Simulation summary

tetragonal yttrium cobalt arsenide (YCo$_2$As$_2$) (I4/mmm, No. 139) was studied in DFT (PBE), where its ΔH$_f$ equals -0.70 eV per atom.
monoclinic As$_2$KTe (P2$_1$/m, No. 11) was studied in r²SCAN+rVV10, where its mass density equals 4.14 g/cm3, its energy relative to the most stable decomposition products equals -6 meV/atom and its cohesive energy of the solid equals 2.91 eV per atom.
Li2SrSnSe4 (I-42m) was studied in an optimally tuned hybrid (PBE-based), where its tuned fraction of short-range exact exchange equals 35.0 % and its WF spread Ω for the orbital used to tune the hybrid equals 2.47 Å².
Within r2SCAN meta-GGA, cubic lithium iron oxide (LiFeO$_2$) (Fd$\bar{3}$m, No. 227) is found to have a mass density of 4.35 g/cm3 and a cohesive energy of the solid of 4.85 eV per atom. As measured, LiFeO2 (cubic, Fm-3m) has a density of 4.368 g/cm³ (single crystal).
tetragonal rubidium gold bromide (RbAuBr$_3$) (I4/mmm, No. 139) was studied in r²SCAN with spin-orbit coupling, where its r2SCAN+SOC band gap equals 0.26 eV.
Within DFT (PBE), tetragonal IOTm (P4/nmm, No. 129) is found to have a mass density of 6.63 g/cm3 and an energy relative to the most stable decomposition products of -80 meV/atom.
Within r²SCAN+D3, orthorhombic BrNZr (Pmmn, No. 59) is found to have a mass density of 4.76 g/cm3 and an energy relative to the most stable decomposition products of 40 meV/atom.
tetragonal barium indium telluride (BaIn$_2$Te$_4$) (P4/nbm, No. 125) was studied in r2SCAN meta-GGA, where its ΔH$_f$ equals -0.98 eV per atom.
tetragonal Cl$_3$NaO$_4$Ta$_2$ (I4/mmm, No. 139) was studied in r²SCAN+rVV10, where its net spin moment equals 0.00 μ_B/atom.
Within DFT-LDA, cubic spinel CaFe$_2$O$_4$ (compare: mixture) is found to have a computed LDA band gap of 0.10 eV. When CaFe2O4 (Pnma) is measured, the band gap is 1.9 eV (p-type).
cubic magnesium hafnium oxide (Mg$_2$HfO$_4$) (Fd$\bar{3}$m, No. 227) was studied in r2SCAN meta-GGA, where its mass density equals 6.07 g/cm3 and its cohesive energy of the solid equals 6.27 eV per atom.
rhombohedral Br$_2$Pb$_3$S$_2$ (R$\bar{3}$m, No. 166) was studied in r²SCAN+rVV10, where its mass density equals 6.73 g/cm3.
Within r2SCAN meta-GGA, tetragonal Mg-V-Pt compound Mg$_2$VPt$_3$ (P4/mmm, No. 123) is found to have a net spin moment of 0.00 μ_B/atom.
Within r²SCAN+rVV10, trigonal zinc beryllium manganese sulfide (ZnBe$_2$Mn$_2$S$_5$) (P3m1, No. 156) is found to have a ΔH$_f$ of -1.06 eV per atom.
Within r2SCAN meta-GGA, orthorhombic H$_2$MnNiO$_4$ (Fdd2, No. 43) is found to have a mass density of 4.95 g/cm3, an energy relative to the most stable decomposition products of 18 meV/atom and a cohesive energy of the solid of 4.45 eV per atom.
Within DFT (PBE), rhombohedral vanadium molybdenum carbide (VMoC$_2$) (R$\bar{3}$m, No. 166) is found to have a shear elastic modulus of 195 GPa and an elastic modulus of 487 GPa.